DFT results

According to WC, tetragonal Te4 Ti1 (P4/mcc, no. 124) has a N(E) within ~0.4 eV of EF of 0.324 states/eV per atom.